Computed values

compound	system	functional	remark	¹⁷O C_Q [MHz]	asymmetry ηQ of the quadrupole coupling tensor
amorphous InGaZnO₄ with a low mass density of 5.24 g cm⁻³	O atom (bonded to 1 In, 1 Ga and 1 Zn; to 2 In, 1 Ga and 1 Zn without the defect; 2.63 Å from the defect) at an O vacancy holding two H (charge +2; as one H on metal and a hydroxyl; the missing O was bonded to 2 In and 2 Zn; nearest metals Zn at 1.9 Å, Zn at 2.0 Å, In at 2.3 Å, In at 2.7 Å and Ga at 3.5 Å)	DFT (r2SCAN)	such values missed their lab check; a learned potential made the glass	3.88	0.76